DFT results

formula, symmetry, theory, density of states within about 0.2 eV of the Fermi level [states/eV per atom]
S₄TaZr, P6̄m2, LDA, 0.459